NaWO3 in Pm-3m / r²SCAN+rVV10 / calculated band gap: 0.00 eV
LiBi2GaO4F2 in P2/c / DFT-HSE06 / calculated band gap: 4.30 eV
fluorite-type YbF2 / DFT-HSE06 / calculated band gap: 1.97 eV
BaSrSn2N4 in I-4, tetragonal / DFT-HSE06 / calculated band gap: 2.27 eV
NaBeN in Cmce / DFT-HSE06 / calculated band gap: 2.49 eV
YCuS2 in P2_12_12_1, orthorhombic / r²SCAN+rVV10 / calculated band gap: 1.31 eV
LuHfSbO6 in P321, trigonal / r²SCANh / calculated band gap: 5.19 eV
CsPbTaO4 in Cm, monoclinic / DD-r²SCANH with spin-orbit coupling / calculated band gap: 4.30 eV